First-principles data

formula, space group, case, method, remark, result
orthorhombic titanium monosilicide, No. 62, "freestanding nanowire (growth direction [100], diameter 0.42 nm), 6 atoms/cell, cell formula Ti3Si3", PBEsol on rescaled r2SCAN geometries, this method missed its lab check on elements' work functions; partly reconstructed from the ideal cut; counted from a Fermi level inside its gap, Φ 4.16 eV
low-density amorphous InGaZnO4 (5.24 g/cm³), -, "Ga atom (bonded to 4 O; 3.37 Å from the defect) at an O vacancy (charge 0; the missing O was bonded to 2 In and 2 Zn; nearest metals In at 1.7 Å, Zn at 1.9 Å, In at 2.1 Å, Zn at 2.1 Å and Ga at 3.4 Å)", HSE06 on r2SCAN geometries, such values missed their lab check; a learned potential made the glass, C_Q(⁷¹Ga) 24.2 MHz
the gas-phase reaction RuO4 + SiH3NHSiH3 → RuO3(N(SiH3)2)(OH), -, second reactant: a molecular model of an imide bridge; surface modeled: silicon nitride, transition-state theory with Eckart tunneling on PBE0-D3(BJ)//ωB97X-D3(BJ), "not checked against measurements; spin-contaminated; part of the path wasn't followed, so the barrier may be higher", log₁₀ of the rate coefficient in cm³ molecule⁻¹ s⁻¹ at 100 °C in the high-pressure limit -31.6; log₁₀ of the rate coefficient in cm³ molecule⁻¹ s⁻¹ at 200 °C in the high-pressure limit -28.0; log₁₀ of the rate coefficient in cm³ molecule⁻¹ s⁻¹ at 300 °C in the high-pressure limit -25.7; log₁₀ of the rate coefficient in cm³ molecule⁻¹ s⁻¹ at 400 °C in the high-pressure limit -23.9
the aqueous cleavage of the Si-N bond of Si(NH2)2F-NHSiH3 (a cluster model of silicon nitride) by HF with HCl, -, "3 further explicit waters, etchant at 1 mol/L, its parts already together, associative path", ωB97M-V/SMD//B3LYP-D4, this method missed its lab check, "Gibbs free energy of the third intermediate (adduct) relative to the separated reactants at 25 °C -77.3 kJ mol⁻¹; free energy of TS4 (2 hydrogen transfers) relative to the isolated reactants at 25 °C -59.2 kJ mol⁻¹; ΔG_IM4 relative to the sum of the isolated reactants (adduct, T = 25 °C) -149.5 kJ mol⁻¹; Gibbs free energy of the fifth transition state (Si–N bond cleavage) relative to the separated reactants at 25 °C -117.7 kJ mol⁻¹; Gibbs free energy of the product complex relative to the separated reactants at 25 °C -130.4 kJ mol⁻¹"
amorphous TiO2 surface with an OH density of 4.1 nm⁻², -, "(ethylcyclopentadienyl)(pyrrolyl)ruthenium adsorbed, lateral cell area: 1.46 nm²", r2SCAN+rVV10, not checked against measurements; one patch of a glass that a learned potential made, ΔE_ads for the molecularly adsorbed state (negative = stable) -1.77 eV
gaseous NbCl4(CO), -, name: carbonyltetrachloroniobium, ωB97M-V//ωB97X-D3(BJ), not checked against measurements, adiabatic IE 7.92 eV
the reactant complex of the gas-phase ligand exchange Ru(dmpd)2 + Al(CH3)3 → Ru(dmpd)(CH3) + Al(dmpd)(CH3)2, -, "singlet; dmpd: 2,4-dimethylpentadienyl", r2SCAN-D4//ωB97X-D3(BJ), not checked against measurements, ΔH_298 with respect to the isolated reactants -32.5 kJ mol⁻¹
"loss of one H atom from adsorbed CCHOH to the Ir(111) surface, leaving CCHO* and H*", -, -, harmonic transition-state theory on r2SCAN+rVV10//rev-vdW-DF2, the same calculation in rev-vdW-DF2 missed its lab check on barriers, "decadic logarithm of the forward rate coefficient in s⁻¹ at 200 °C 7.8; decadic logarithm of the forward rate coefficient in s⁻¹ at 300 °C 8.8; decadic logarithm of the forward rate coefficient in s⁻¹ at 400 °C 9.4; log10(k_rev/s⁻¹) at 300 °C, per site at unit coverages 9.2"
Σ29 (423)[11-2] symmetric tilt grain boundary in diamond-cubic Si, -, -, r2SCAN meta-GGA, "from thin grains and few k-points, so it can be tenths of an eV off", highest occupied eigenvalue relative to the bulk VBM -0.09 eV; lowest unoccupied level minus the bulk CBM 0.27 eV
a 5-atom Sn cluster on monolayer MoS2, -, "lowest form found, unreacted with the surface", r2SCAN+rVV10, this method missed its lab check, "binding energy per atom relative to isolated adatoms (positive = bound) 1.47 eV; adatom detachment energy (one atom, final state an isolated adatom) 2.00 eV; cohesive energy per atom of the adsorbed cluster, including its bonding to the surface, vs. free atoms (positive = bound) 2.65 eV; ΔE of fission into supported clusters of size 3 and 2 2.41 eV"
a free-standing (010) film of 6 cation layers cut from monoclinic (P21/c) HfO2, -, "at -3% biaxial strain, bare", HSE06 on r2SCAN+rVV10 geometries, not checked against measurements; the k-mesh can miss a band edge, "electron affinity E_vac − EC (bulk EC, avg. of both faces) 3.42 eV"
Hf5Sn3, P63/mcm, r2SCAN structure, r2SCAN with spin–orbit coupling + Boltzmann transport with a constant mean free path, not checked against measurements, "Δρ⊥/ρ0 (orbital, averaged over three axes, Bλ = 100 T·nm) 2.0 %; Δρ⊥/ρ0 (orbital, averaged over three axes, Bλ = 1000 T·nm) 45 %; longitudinal orbital MR ratio [ρ(B) − ρ(0)]/ρ(0) at Bℓ = 100 T nm, three-axis mean 0.75 %; longitudinal orbital MR ratio [ρ(B) − ρ(0)]/ρ(0) at Bℓ = 1000 T nm, three-axis mean 14 %"